{"compound": "Ir(hfac)(CO)2 adsorbed on Ir(211) precovered with 5.5 O per nm²", "system": "1.82 nm² cell, hfac: hexafluoroacetylacetonate", "method": "rev-vdW-DF2", "remark": "the layer rearranges into a higher form than its reference, and a lower one may exist; the search may have missed a lower arrangement of the layer", "Bader net charge Q_ads [e]": -0.29, "ΔΦ_ads [eV]": -0.23, "top harmonic vibrational frequency of the adsorbed species [cm⁻¹]": 3054}
{"compound": "rutile GeO2", "space_group": "P42/mnm", "system": "Cd on Ge's site, charge -2, atom: O with 2 Ge at 1.79 to 1.80 Å and 1 Cd at 2.14 Å, 2.1 Å from the defect", "method": "PBEsol ΔSCF on r²SCAN geometries", "remark": "such values missed their lab check", "O 1s core-level shift relative to the perfect crystal [eV]": -1.60}
{"compound": "2H-MoS2 (space group P63/mmc) with Sb replacing 2.08% of the S atoms (7.7×10²⁰ cm⁻³)", "system": "bulk layered crystal, periodic array of neutral dopants, at the undoped r2SCAN+rVV10 lattice, no spin-orbit coupling", "method": "LAK on r²SCAN+rVV10 geometries", "remark": "the same calculation in HSE06 missed its lab check", "optical mass for E ∥ c in the rigid-band model of the undoped crystal at matched hole density [m_0]": 1.05, "optical effective mass in the plane normal to c of the pure host with the Fermi level rigidly shifted to give the same hole density [m_0]": 0.781}
{"compound": "hafnium zirconium oxide HfZrO4", "space_group": "Pc", "system": "carbon dopant on an oxygen site next to an yttrium dopant on a zirconium site, polar orthorhombic phase, Hf and Zr in alternate (001) planes, charge 0, spin 1/2, on the O site with 2 Hf and 1 Zr at a mean 2.11 Å, about C1 symmetry, nucleus: Hf with 6 O at 2.05 to 2.24 Å and 1 C at 2.17 Å, 2.17 Å from the atom with the most spin", "method": "PBEsol on HSE06 geometries", "remark": "this charge is never the stable one", "N↑ − N↓ in the atom's Voronoi cell [electrons]": -0.005}
{"compound": "interstitial H in a non-crystalline In-Hf-Zn mixed oxide (In:Hf:Zn = 3:1:2 by moles of metal)", "system": "mean over O sites bonded to 3 In + 1 Zn", "method": "r2SCAN meta-GGA", "remark": "a learned potential made the glass; not checked against measurements", "relative energy with respect to the average oxygen site, charge +1 [eV]": -0.04}
{"compound": "amorphous oxide with a metal composition of In:Ga:Zn = 2:1:3", "system": "O atom (bonded to 1 In, 1 Ga and 2 Zn at 1.88 to 2.20 Å), defect-free, quenched sample 4", "method": "LAK on r²SCAN geometries", "remark": "such values missed their lab check; a learned potential made the glass", "C_Q(¹⁷O) [MHz]": -2.88}
{"compound": "O interstitial in amorphous In2O3", "system": "at a site where it rests at charge 0 as a peroxide ion, with O bonded to In at 2.20 Å, In at 2.49 Å, In at 2.58 Å, In at 2.65 Å, and O bonded to In at 2.21 Å, In at 2.27 Å, In at 2.31 Å, Fermi level at the conduction band minimum, against ½O2", "method": "HSE06 (relaxed in HSE06)", "remark": "a learned potential made the glass; not checked against measurements, and a related check on crystals missed; one site in one model; a lower form of another sort isn't counted", "energy of formation for charge state -1 [eV]": 0.93}
{"compound": "bare W(110)", "system": "F atom (in F4W; bonded to W, and to W of the surface; F-W 1.98 Å, F-surface W 2.27 Å; one of 2 alike) of the adsorbed product of the step WF5* → WF4* + F* (earlier: WF6 dissociates at its bond to F), coverage 0.88 per nm²", "method": "r²SCAN on r²SCAN+rVV10 geometries", "remark": "the product may have lower forms", "net Bader charge of the fluorine atom in the ground state [e]": -0.70, "final-state Bader charge of F, including the core-hole charge [e]": -0.04, "core-hole-induced increase in the adsorbate's Bader electron count (overestimates CT)": 0.69}
{"compound": "wurtzite AlN", "space_group": "P63mc", "system": "Be on Al's site next to a vacancy of N, charge -1, spin 1/2, about Cs symmetry, nucleus: Al with 4 N at 1.86 to 1.91 Å, 5.86 Å from the atom with the most spin, mean of 2 alike", "method": "DD-PBE0 on HSE06 geometries", "remark": "the sign means little, as η is near 1", "²⁷Al CQ [MHz]": 2.82}
{"compound": "amorphous oxide with a metal composition of In:Ga:Zn = 2:3:1", "system": "In atom (bonded to 4 O; to 5 O without the defect; 2.62 Å from the defect) at an O vacancy holding two H (charge +2; as one H on metal and a hydroxyl; the missing O was bonded to 1 In and 2 Ga; nearest metals Ga at 1.8 Å, In at 2.2 Å, Ga at 2.5 Å, Ga at 3.4 Å and Ga at 3.8 Å)", "method": "r2SCAN meta-GGA", "remark": "not checked against measurements; a learned potential made the glass; without the cell's charged background, about 0.2 eV higher per unit of positive charge; with the core hole its sign may differ", "In 1s binding energy shift in the initial-state approximation, relative to the In mean in the pristine film [eV]": 0.54, "In 1s binding energy shift in the initial-state approximation, relative to the same atom without the defect [eV]": 0.38}
{"compound": "amorphous In-Ga-Zn oxide (In:Ga:Zn = 1:2:1)", "system": "O atom (bonded to 1 In and 2 Ga; 1.61 Å from the defect) at interstitial H (charge +1; as a hydroxyl; nearest metals Ga at 2.4 Å, Ga at 2.5 Å, In at 2.6 Å, Ga at 2.7 Å and In at 3.0 Å)", "method": "r2SCAN meta-GGA", "remark": "not checked against measurements; a learned potential made the glass; without the cell's charged background, about 0.2 eV higher per unit of positive charge; with the core hole its sign may differ", "O 1s binding energy shift in the initial-state approximation, relative to the O mean in the pristine film [eV]": 0.36, "O 1s binding energy shift in the initial-state approximation, relative to the same atom without the defect [eV]": 0.32}
{"compound": "bare Cu2O(111)", "system": "reaction CuCl(NH3)2* + H* (on O) → Cu vacancy holding 1 H + CuCl(NH3)2(g) at a top Cu atom (originally bonded to 1 O), 1.24 nm² cell", "method": "HSE06-D3(BJ)//r²SCAN+rVV10", "remark": "not checked against measurements; a state may be metastable; another spin state is close in energy; its electronic state is in doubt", "energy cost of releasing the etch product from the surface into the gas phase [eV]": 3.40}